{"formula": "Zn4In4PO9", "sg": "Cm", "case": "close pair", "xc": "mBEEF", "remark": "doubtful: it includes the strain energy of another functional's geometry", "pair interaction energy E_int (negative values indicate attraction) [eV]": -1.253}
{"formula": "Rh6Bi3Te8Se", "sg": "No. 1", "case": "two solute atoms near each other", "xc": "PBEsol", "remark": "doubtful: the reference from which the result counts may be unsound", "pair interaction energy E_int (negative values indicate attraction) [eV]": 0.055}
{"formula": "Cd4AlZn7S12", "sg": "No. 8", "case": "two solute atoms near each other", "xc": "LDA", "remark": "doubtful: it includes the strain energy of another functional's geometry", "pair interaction energy E_int (negative values indicate attraction) [eV]": 0.143}
{"formula": "Ti11PbAu4", "sg": "No. 9", "case": "intermediate pair", "xc": "PET-OMat-S (machine-learned potential)", "pair interaction energy E_int (negative values indicate attraction) [eV]": 0.162}
{"formula": "Nb10LiGa7", "sg": "Cm", "case": "close pair", "xc": "HSE06", "remark": "doubtful: it includes the strain energy of another functional's geometry", "pair interaction energy E_int (negative values indicate attraction) [eV]": -1.084}
{"formula": "Pb6Sn2Se2AsTe5", "sg": "Cm", "case": "close pair", "xc": "PBEsol", "remark": "doubtful: the cell, or its vacuum, may be too small for this result", "pair interaction energy E_int (negative values indicate attraction) [eV]": -0.074}
{"formula": "Fe8NiGa3", "sg": "P-1", "case": "middle pair", "xc": "r2SCAN", "remark": "doubtful: the cells may differ in a second way, such as a distortion that only some of them made, so their differences needn't come from the stated change", "pair interaction energy E_int (negative values indicate attraction) [eV]": -0.259}
{"formula": "CaCu4Al7Pb", "sg": "No. 1", "case": "well-separated dopants", "xc": "PBEsol", "remark": "doubtful: the reference from which the result counts may be unsound", "pair interaction energy E_int (negative values indicate attraction) [eV]": 0.147}
{"formula": "Mg4Pd9AuP4", "sg": "Cm", "case": "far pair", "xc": "PET-MAD-S 1.6 (machine-learned potential)", "pair interaction energy E_int (negative values indicate attraction) [eV]": 0.625}
{"formula": "Ta5MoIr6", "sg": "No. 8", "case": "two solute atoms near each other", "xc": "SCAN+rVV10", "remark": "doubtful: it includes the strain energy of another functional's geometry", "pair interaction energy E_int (negative values indicate attraction) [eV]": 0.126}
{"formula": "Ca9Mg9Pd16Au2Si18", "sg": "C2/m", "case": "far pair", "xc": "PBEsol", "remark": "doubtful", "pair interaction energy E_int (negative values indicate attraction) [eV]": -0.010}
{"formula": "Cu4Al7NiO16", "sg": "No. 35", "case": "two solute atoms near each other", "xc": "r2SCAN+rVV10", "remark": "doubtful: it includes the strain energy of another functional's geometry", "pair interaction energy E_int (negative values indicate attraction) [eV]": 0.518}
{"formula": "In6ReSe7", "sg": "No. 1", "case": "intermediate pair", "xc": "r2SCAN", "remark": "doubtful: it includes the strain energy of another functional's geometry", "pair interaction energy E_int (negative values indicate attraction) [eV]": -0.248}
{"formula": "In6Al5GeP10Sb2", "sg": "No. 8", "case": "well-separated dopants", "xc": "GFN1-xTB (tight binding)", "remark": "doubtful: it includes the strain energy of another functional's geometry", "pair interaction energy E_int (negative values indicate attraction) [eV]": 0.830}
{"formula": "Ta7Nb7V7C12P2", "sg": "No. 146", "case": "well-separated dopants", "xc": "PET-OMat-S (machine-learned potential)", "pair interaction energy E_int (negative values indicate attraction) [eV]": -0.428}
{"formula": "Ba4Mg2AsO5", "sg": "No. 5", "case": "two solute atoms near each other", "xc": "PET-OMat-S (machine-learned potential)", "pair interaction energy E_int (negative values indicate attraction) [eV]": -3.047}
{"formula": "Zr10Mo10B2C13", "sg": "P-1", "case": "close pair", "xc": "vdW-DF2", "remark": "doubtful: it includes the strain energy of another functional's geometry", "pair interaction energy E_int (negative values indicate attraction) [eV]": 0.018}
{"formula": "Zr6NiSi5", "sg": "C2/m", "case": "close pair", "xc": "LDA", "remark": "doubtful: it includes the strain energy of another functional's geometry", "pair interaction energy E_int (negative values indicate attraction) [eV]": 0.878}
{"formula": "Sc8Se7N", "sg": "No. 69", "case": "two solute atoms near each other", "xc": "MACE-MPA-0 (machine-learned potential)", "pair interaction energy E_int (negative values indicate attraction) [eV]": 0.083}
{"formula": "W4Sn2TeS7Se4", "sg": "No. 1", "case": "well-separated dopants", "xc": "HSE06", "remark": "doubtful: it includes the strain energy of another functional's geometry", "pair interaction energy E_int (negative values indicate attraction) [eV]": 0.218}
{"formula": "Mg25Mn2Se27", "sg": "R3m", "case": "far pair", "xc": "MACE-MPA-0 (machine-learned potential)", "pair interaction energy E_int (negative values indicate attraction) [eV]": -0.022}
{"formula": "Sr4Sn2PO7", "sg": "No. 8", "case": "two solute atoms near each other", "xc": "PBEsol", "pair interaction energy E_int (negative values indicate attraction) [eV]": -3.597}
{"formula": "NaHg5S6", "sg": "P1", "case": "far pair", "xc": "r2SCAN+SOC", "remark": "doubtful: it includes the strain energy of another functional's geometry", "pair interaction energy E_int (negative values indicate attraction) [eV]": -0.354}
{"formula": "Rb5SrK2Zn4Ge4", "sg": "No. 1", "case": "two solute atoms near each other", "xc": "r2SCAN+rVV10", "remark": "doubtful: the reference from which the result counts may be unsound", "pair interaction energy E_int (negative values indicate attraction) [eV]": -0.275}
{"formula": "K4Y2Sb2Se7I", "sg": "No. 8", "case": "two solute atoms near each other", "xc": "r2SCAN+D3(BJ)+SOC", "remark": "doubtful: it includes the strain energy of another functional's geometry", "pair interaction energy E_int (negative values indicate attraction) [eV]": -0.366}
{"formula": "Rh4LiSn7", "sg": "No. 74", "case": "well-separated dopants", "xc": "BLYP", "remark": "doubtful: it includes the strain energy of another functional's geometry", "pair interaction energy E_int (negative values indicate attraction) [eV]": 0.119}
{"formula": "Bi3Sb9Se10Cl2Te6", "sg": "No. 1", "case": "two solute atoms near each other", "xc": "rVV10", "remark": "doubtful: the reference from which the result counts may be unsound", "pair interaction energy E_int (negative values indicate attraction) [eV]": -0.026}
{"formula": "Zn6AgTi7O21", "sg": "R3", "case": "far pair", "xc": "PBEsol+U", "remark": "doubtful: it includes the strain energy of another functional's geometry", "pair interaction energy E_int (negative values indicate attraction) [eV]": -0.139}
{"formula": "Mg7AlPt4", "sg": "Imma", "case": "far pair", "xc": "PBEsol", "remark": "doubtful: the cell, or its vacuum, may be too small for this result", "pair interaction energy E_int (negative values indicate attraction) [eV]": 0.085}
{"formula": "Hg2Sb12Se7Te14", "sg": "No. 1", "case": "two solute atoms near each other", "xc": "mBEEF", "remark": "doubtful: it includes the strain energy of another functional's geometry", "pair interaction energy E_int (negative values indicate attraction) [eV]": 0.136}
{"formula": "Pt12HfIn7", "sg": "No. 156", "case": "intermediate pair", "xc": "HSE06", "remark": "doubtful: it includes the strain energy of another functional's geometry", "pair interaction energy E_int (negative values indicate attraction) [eV]": -0.732}
{"formula": "Sr2NiPt5Ga8", "sg": "I4/mmm", "case": "close pair", "xc": "HSE06", "remark": "doubtful: it includes the strain energy of another functional's geometry", "pair interaction energy E_int (negative values indicate attraction) [eV]": 0.160}